DFT results

CsKPb2Br6 [Amm2] by PBEsol -> ΔE_f -1.38 eV atom⁻¹
ordered MoS0.5Se1.5 [P3m1], neutral F in an interstitial position, 24-atom supercell, referenced to the pure elements by PBE+D3(BJ) (remark: doubtful: the cells may differ in a second way, such as a distortion that only some of them made, so their differences needn't come from the stated change) -> E_f -0.29 eV
chalcopyrite ZnGeP2 [I-42d] by LDA (VWN) -> calculated E_g 1.00 eV; vs lab value: band gap 2.2 eV (chalcopyrite, 0 K, direct)
chalcopyrite AgAlS2 [I-42d], (110) surface, 9.9 Å film by SevenNet-l3i5+D3(BJ) (machine-learned potential) -> E_surf 0.70 J m⁻²
ordered PtS0.5Se1.5 [P-3m1], neutral Se vacancy (site 2 of 3), 36-atom supercell, referenced to the pure elements by PBE+D3(BJ) -> E_f 1.84 eV
Mn2Fe3 [Fmmm], (010) face, 7.8-Å-thick slab by PBEsol -> E_vac − E_F 4.96 eV
TaMoTe4 [P-6m2], neutral Te on the Mo site, supercell of 24 atoms by vdW-DF-C09 (remark: doubtful) -> electronic density of states near the Fermi level (within about 0.4 eV) 0.681 states/eV per atom
ordered In0.8Ga0.2P0.4Sb0.6 [Cm] by PET-MAD-S 1.6 (machine-learned potential) -> longitudinal sound velocity v_l (polycrystalline) 3.981 km/s, v_t (polycrystal) 2.187 km/s, Θ_D (elastic) 234.3 K